DFT results

transition-state theory on r2SCAN+rVV10 gives HfI4 adsorbed on a full inhibitor layer of 3-hexyne (bound by hexyne → C6H9* + ½ H2; 2.7 per nm²), less one molecule per cell, on bare Cu(111) (1.48 nm² cell) (remark: not checked against measurements; the inhibitors move aside, over an unknown barrier; with estimated vibrations) an activation energy of non-dissociative desorption at 250 °C (Arrhenius) of 2.65 eV, a log10 of the pre-exponential factor for molecular desorption in s⁻¹ at 250 °C of 18.2, a common logarithm of k_des in s⁻¹ for the molecularly adsorbed species leaving intact at 150 °C of -13.4, a common logarithm of k_des in s⁻¹ for the molecularly adsorbed species leaving intact at 250 °C of -7.3 and a common logarithm of k_des in s⁻¹ for the molecularly adsorbed species leaving intact at 350 °C of -3.2.